Simulation summary

When interstitial Li in 3C-SiC (F-43m) (charge +1, no free-carrier scattering, 1e20 defects/cm³) is calculated with HSE06 (partly with r2SCAN force constants) + T-matrix and Boltzmann transport (remark: the same calculation in r2SCAN missed its lab check on dopants that give free carriers; the defect's scattering is probably a little low; may not be converged in the phonon mesh), the lattice thermal conductivity at 200 K is 711 W/(m K), the lattice thermal conductivity at 400 K is 295 W/(m K) and the lattice thermal conductivity at 600 K is 190 W/(m K).